LaSc2S4Br [P4/mmm], +4.5% shear strain between [001] and [100] by GGA-PBE => orientationally averaged effective hole mass (harmonic average) 0.624 m_0, E(ε) − E(0) 1.238 meV per atom, shear stress 0.299 GPa
α-Si3N4 [P31c], -2.4% uniaxial strain along [0001] by DFT-LDA => orientationally averaged effective hole mass (harmonic average) 1.240 m_0
AlGa₅N₆ [P31m] by r²SCAN => orientationally averaged effective hole mass (harmonic average) 0.478 m_0
TaSbO₅ [Pm], +1.6% (100) biaxial strain, out-of-plane dimension fixed by GGA-PBE => orientationally averaged effective hole mass (harmonic average) 2.030 m_0
Al₃Sc₂B₃N₈ [Pm] by mBJ => orientationally averaged effective hole mass (harmonic average) 1.450 m_0
Li2CdSiSe4 [I-4], +1.2% biaxial strain in the (001) plane by DFT-LDA => orientationally averaged effective hole mass (harmonic average) 0.821 m_0
silicon(IV) oxide (SiO₂) [C2/c] by GGA-PBE (remark: doubtful) => orientationally averaged effective hole mass (harmonic average) 2.422 m_0
AlScSi2O7 [C2] by GGA-PBEsol (remark: doubtful) => orientationally averaged effective hole mass (harmonic average) 2.774 m_0
thallium fluorosilicate (Tl₂SiF₆) [Fm-3m] by DFT-LDA => orientationally averaged effective hole mass (harmonic average) 1.005 m_0
AlGa₂P₃ [P3m1], under +1.2% shear between [11-20] and [1-100] by GGA-PBE => orientationally averaged effective hole mass (harmonic average) 0.267 m_0, E(ε) − E(0) 0.504 meV per atom, shear stress 0.649 GPa
Sn3GeSi2N8 [Pm], +2% biaxial strain in the (100) plane, other dimensions held by DFT-LDA (remark: doubtful) => orientationally averaged effective hole mass (harmonic average) 1.703 m_0
h-BN [P63/mmc], +1.2% biaxial strain in the (0001) plane by vdW-DF-cx (remark: doubtful) => orientationally averaged effective hole mass (harmonic average) 0.899 m_0
α-molybdenum(IV) telluride, uniaxial [1-100] strain of +2.4% by r2SCAN+rVV10 => orientationally averaged effective hole mass (harmonic average) 1.243 m_0, E(ε) − E(0) 5.208 meV per atom, uniaxial stress σ (positive in tension) 2.667 GPa
NbAgCl₆, sheet by GGA-PBE => orientationally averaged effective hole mass (harmonic average) 1.552 m_0
TiSnPb₂O₆ [Pmm2], under +4.5% shear between [100] and [001] by GGA-PBE (remark: doubtful) => orientationally averaged effective hole mass (harmonic average) 0.693 m_0
KNaH₂S₂ [Pccm], in the unit cell of NaAgH₂S₂ by GGA-PBE (remark: doubtful) => orientationally averaged effective hole mass (harmonic average) 5.592 m_0
MoWS₂Se₂ [P-3m1] by GGA-PBEsol => orientationally averaged effective hole mass (harmonic average) 1.103 m_0
CdYKN₂ [P-4m2] by AM05 (remark: doubtful: the gap is so narrow that the bands may be inverted) => orientationally averaged effective hole mass (harmonic average) 1.697 m_0
AlScN₂ [P3m1], external pressure of 10 GPa by GGA-PBEsol => orientationally averaged effective hole mass (harmonic average) 0.393 m_0
B₂AlAs₃ [Imm2] by GGA-PBEsol => orientationally averaged effective hole mass (harmonic average) 0.242 m_0, Hill shear modulus 76.84 GPa, Young's modulus E in the Hill approximation 186.7 GPa, Poisson's ratio νH in the Hill approximation 0.214, hardness (Vickers, empirical estimate) 11.60 GPa
GeBi₃SbS₇ [P3m1] by r2SCAN+rVV10 (remark: doubtful) => orientationally averaged effective hole mass (harmonic average) 0.424 m_0
Li₆AsPO₈ [P23] by GGA-PBEsol => orientationally averaged effective hole mass (harmonic average) 1.909 m_0
Zn₆Cd₂S₆TeSe [Pm] by GGA-PBE => orientationally averaged effective hole mass (harmonic average) 0.318 m_0
Sc2InN3 [Immm] by DFT-LDA (remark: doubtful) => orientationally averaged effective hole mass (harmonic average) 0.546 m_0